First-principles data

Calculations on Ta₂Al (I4/mcm, #140) with r2SCAN-L (remark: doubtful: it includes the strain energy of another functional's geometry) yield a formation energy of -0.21 eV/atom. As measured, Ta2Al (P42/mnm) has a formation enthalpy of -34.2 kJ/mol (298 K, Knudsen effusion mass spectrometry).
Calculations on an In(Ir) (q = 0) center in Y₅Ir₂In₄ (Pbam, #55) (44-atom cell) with vdW-DF2 yield a density of states within about 0.4 eV of the Fermi level of 0.593 states/eV per atom.
With PET-OMat-S (machine-learned potential), we obtain for Ta14SiGe (Cmmm) a formation energy of -0.02 eV/atom.
With HSE06, we obtain for Ca₂Y₄Ag₃ (Amm2, #38) a calculated band gap of 0.00 eV.